First-principles data

When CdHg2ZnTe4 (Pmm2) is calculated with SevenNet-0 (machine-learned potential), the lowest ω<sub>opt</sub>(Γ) (< 0 if imaginary) is 23.45 cm-1.
We ran r2SCAN on Ge5Si (P-3m1) and found that its lowest ω<sub>opt</sub>(Γ) (< 0 if imaginary) is 50.50 cm-1.